Calculated properties

With vdW-DF2, we obtain for TbPd2Sn (Fm-3m) a theoretical energy band gap of 0.00 eV.